Computed values

formula	space group	case	method	total net spin on copper atoms [electrons]	total net spin on oxygen atoms [electrons]	total net spin on sulfur atoms [electrons]	total net spin on zinc atoms [electrons]
wurtzite zinc(II) oxide	No. 186	S_O–Cu_Zn complex, charge state +1, S = 1, approximately Cs symmetry	HSE06 hybrid DFT	0.90	0.67	0.38	0.05